Q: What does DFT (r2SCAN) give for Si substituting for Al at the Σ5 (310)[001] symmetric tilt grain boundary in θ-CuAl2 (substituting for Al 1.6 Å from the boundary plane, one solute atom per 0.91 nm²) (remark: not checked against measurements)?
A: The bulk-to-segregation-site energy difference for the solute, substitutional in bulk CuAl2 as reference (negative = exothermic segregation) is 0.10 eV.